{"compound": "orthorhombic ZrSSe", "space_group": "Pmn2_1", "system": "neutral Se-site vacancy (V_Se) (site 2 of 2), periodic cell with 24 atoms", "method": "rVV10", "remark": "doubtful: the moment doesn't fit the electron count, so bands are partly filled on this k-mesh", "calculated largest eigenvalue gap in the neighborhood of the Fermi level [eV]": 0.246, "calculated occupied-unoccupied gap [eV]": 0.000, "measured": "ZrSSe (P-3m1): band gap = 1.46 eV (single crystal, n-type, approximate)"}
{"compound": "ScPd5Te", "space_group": "P4/mmm", "system": "Se substituting for Te, 1 in 4", "method": "r²SCAN+rVV10+SOC", "density of electronic states g(E) within roughly 0.4 eV on either side of the Fermi level [states/eV per atom]": 0.364}
{"compound": "hexagonal La5AgPb3", "space_group": "P6_3/mcm", "method": "r²SCAN", "calculated energy gap [eV]": 0.00}
{"compound": "tetragonal BaZnSe2", "space_group": "P4_2/m", "system": "(101)-oriented surface, 4.3 Å slab", "method": "r²SCAN", "surface energy [J/m^2]": 0.36}
{"compound": "Y4PSe2S", "space_group": "P2/m", "system": "As substituting for P, 1 in 4", "method": "HSE", "density of electronic states g(E) within roughly 0.4 eV on either side of the Fermi level [states/eV per atom]": 0.316}
{"compound": "ordered W0.4Mo0.6Se2", "system": "Ta-for-Mo substitution (Ta_Mo) (site 3 of 3) in a sheet, x_Ta = 11.1%", "method": "r²SCAN", "height difference Δz between the highest and lowest atoms [Å]": 3.346, "doped-site bond distance d_avg, averaged over the 6 nearest neighbours [Å]": 2.571, "change in the in-plane area per atom [%]": 0.413}
{"compound": "ilmenite-type zinc metagermanate", "system": "Pb-for-Zn substitution (Pb_Zn), sublattice concentration 1/8", "method": "HSE", "remark": "doubtful: it includes the strain energy of another functional's geometry", "substitution energy [eV]": 3.11}
{"compound": "Tl2PdHgCl6", "space_group": "C2/m", "method": "GGA-PBEsol", "remark": "doubtful", "me* [m_e]": 1.56}